Calculated properties

[Cu(C₈H₄O₄)(H₂O)₅] in aqueous solution, octahedral, doublet, ligand bound by 1 carboxyl O; ligand, in any protonation state: phthalate
functional: B3LYP-D4/C-PCM with no outer waters
max. harmonic vib. freq.: 3844 1/cm

zinc-blende gallium antimonide [F4̄3m], O on the Sb site, net magnetization 0 μB (q = +1), 1 μB (q = 0)
functional: DD-r2SCAN
remark: one charge is never the lowest (negative U); such values missed their lab check
PL FWHM (0 K, electron capture, initial charge +1): 0.05 eV